Calculated properties

When the reaction O-InMe2* + H2O + H2O → O-InMe(OH)* + CH4 + H2O (co-reactant's ligand exchange; following O-H* + InMe3 → O-InMe2* + CH4; the grafted In is bonded to one O and one OH of the surface) on α-cristobalite SiO2(101) with 4.9 single silanols per nm² (1.63 nm² cell) is calculated with r2SCAN+rVV10 (remark: this method missed its lab check on barriers), the activation barrier (from the adsorbed state) is 1.19 eV, the transition-state energy (relative to the separated reactants) is -0.22 eV, the reverse barrier (from the adsorbed products) is 1.83 eV and the overall barrier (largest rise from any state to a later one, desorption included) is 1.26 eV. When the reaction N-H* + Mo(NtBu)2(NMe2)2 → N-Mo(NtBu)2(NMe2)* + HNMe2 (Mo(NtBu)2(NMe2)2 = bis(tert-butylimido)bis(dimethylamido)molybdenum) on amorphous Si3N4 with surface densities of 4.3 NH2 and 4.3 NH per nm² (2.33 nm² periodic slab model) is calculated with optB88-vdW//r2SCAN+rVV10 (remark: r2SCAN+rVV10 missed its lab check on barriers; its edge-sharing tetrahedra may be unusually reactive; one patch of a glass that a learned potential made; the slab has a lower form), the activation barrier (from the adsorbed state) is 0.73 eV and the transition-state energy (relative to the separated reactants) is -0.57 eV.